Simulation summary

formula & space group & case & functional & result \\
\hline
diamond (C) & - & substitutional Be dopant neighboring a substitutional Ge dopant, charge -1, spin 1/2, about C3v symmetry, nucleus: C with 4 C at 1.52 to 1.56 Å, 2.67 Å from the atom with the most spin, mean of 3 alike & DD-PBE0 on HSE06 geometries & isotropic ¹³C hyperfine coupling a 9.34 MHz; axial ¹³C hyperfine coupling b (A∥ = a + 2b) 1.79 MHz; net spin on the atom (in its Voronoi cell) 0.014 electrons \\
4H-SiC & P63mc & Sc on Si's site next to vanadium (V, which isn't a vacancy) on Si's site, 4H polytype, charge +1, spin 1/2, on the quasi-cubic site of Si and the quasi-cubic site of Si, about C1 symmetry, nucleus: C with 4 Si at 1.88 to 1.90 Å, 2.81 Å from the atom with the most spin, the higher in isotropic coupling's size of 2 such & HSE06 & isotropic ¹³C hyperfine coupling a 15.5 MHz; axial ¹³C hyperfine coupling b (A∥ = a + 2b) 8.33 MHz; net spin on the atom (in its Voronoi cell) 0.074 electrons; net s spin on the atom (in its PAW sphere) 0.004 electrons; net p spin on the atom (in its PAW sphere) 0.045 electrons \\